Simulation summary

double perovskite Ba2MgWO6 (Fm-3m) by r2SCAN0 -> heat of formation -2.99 eV/atom